{"formula": "(111) surface of copper, initially bare, with 1.5 chlorine atoms added per square nanometer", "case": "recoil ejection of CuCl from the surface, kick along the outward normal to the group CuCl as a whole with ligands that it shared with its neighbours, which has 9 Cu-Cu and 2 Cl-Cu bonds to the surface and whose Cu lies 1.84 Å below the highest atom, 0.66 nm² cell at 0 K, one trajectory after a recoil of 4.85 eV", "xc": "r²SCAN molecular dynamics", "kinetic energy of the CuCl along the normal (at 199.4 fs) [eV]": 0.34}